Calculated properties

[rev-vdW-DF2] Ge2Au2Te5 (P-3m1), constrained to the Ge2Ga2Te5 lattice: mean distance to the nearest neighbour = 2.949 Å, mean distance from the Au site to its 6 nearest neighbours = 2.928 Å
[PBEsol] Fe2CoPd (P4/mmm), on the lattice of Fe2CoNi: mean distance to the nearest neighbour = 2.394 Å, mean distance from the Pd site to its 14 nearest neighbours = 2.633 Å
[PBEsol] Fe4AsP (P4mm), +2.4% equibiaxial strain in (001), other strain components zero: mean distance to the nearest neighbour = 2.277 Å, shortest distance from Fe to its first shell of neighbours = 2.243 Å, longest distance from Fe to its first shell of neighbours = 2.731 Å
[PBEsol] Bi4P2Te5Se (P3m1), +2% equibiaxial strain in (10-10), other strain components zero: mean distance to the nearest neighbour = 2.929 Å, shortest distance from P to its first shell of neighbours = 2.772 Å, longest distance from P to its first shell of neighbours = 2.919 Å
[PBEsol] HfSiC2 (P63mc), -2.25% biaxial strain in the (0001) plane, other dimensions held: mean distance to the nearest neighbour = 1.921 Å, shortest distance from C to its first shell of neighbours = 1.839 Å, longest distance from C to its first shell of neighbours = 2.205 Å
[LDA] NbTa3Si4 (Pmm2), constrained to the ZrTa3Si4 lattice: mean distance to the nearest neighbour = 2.651 Å, mean distance from the Nb site to its 10 nearest neighbours = 2.771 Å
[PBEsol] AuCuSn2 (P-3m1), uniaxial strain ∥ [0001]: +3%, transverse dimensions constant: mean distance to the nearest neighbour = 2.719 Å, shortest distance from Sn to its first shell of neighbours = 2.733 Å, longest distance from Sn to its first shell of neighbours = 2.850 Å
[PBEsol] stannite-type Cu2ZnGeSe4, +3% equibiaxial strain in (001), other strain components zero: mean distance to the nearest neighbour = 2.436 Å, shortest distance from Ge to its first shell of neighbours = 2.466 Å, longest distance from Ge to its first shell of neighbours = 2.466 Å
[PBE] double perovskite LiLa2RuO6, +1.5% equibiaxial strain in (100), other strain components zero (remark: not the ground state): mean distance to the nearest neighbour = 2.084 Å, shortest distance from Ru to its first shell of neighbours = 1.976 Å, longest distance from Ru to its first shell of neighbours = 1.990 Å
[PBEsol] ScSbSeTe2, isolated sheet, under an in-plane biaxial strain of -1.2%: mean distance to the nearest neighbour = 2.856 Å, height between the outermost atoms = 6.910 Å, shortest distance from Se to its first shell of neighbours = 2.833 Å, longest distance from Se to its first shell of neighbours = 3.007 Å
[PBE] RbCdF3 (Pm-3m), constrained to the CsCdF3 lattice: mean distance to the nearest neighbour = 2.470 Å, mean distance from the Rb site to its 12 nearest neighbours = 3.225 Å
[PBEsol] La2YLuO6 (P3m1), -2.25% biaxial strain in the (0001) plane, other dimensions held: mean distance to the nearest neighbour = 2.258 Å, shortest distance from Lu to its first shell of neighbours = 2.124 Å, longest distance from Lu to its first shell of neighbours = 2.159 Å
[PBEsol] GeSc2Te4, sheet: mean distance to the nearest neighbour = 2.866 Å, height between the outermost atoms = 10.28 Å, lattice constant a = 4.109 Å, mean distance from the Sc site to its 6 nearest neighbours = 2.927 Å
[PBEsol] AuGaSSe, isolated sheet, constrained to the InGaSSe lattice: mean distance to the nearest neighbour = 2.437 Å, height between the outermost atoms = 4.648 Å, mean distance from the Au site to its 4 nearest neighbours = 2.470 Å
[PBE] MoSi (P213), +2.4% biaxial strain in the (110) plane, other dimensions held: mean distance to the nearest neighbour = 2.473 Å, shortest distance from Si to its first shell of neighbours = 2.460 Å, longest distance from Si to its first shell of neighbours = 3.086 Å
[PBEsol] SrMg2Bi2 (P-3m1), constrained to the CaMg2Bi2 lattice: mean distance to the nearest neighbour = 2.976 Å, mean distance from the Sr site to its 6 nearest neighbours = 3.311 Å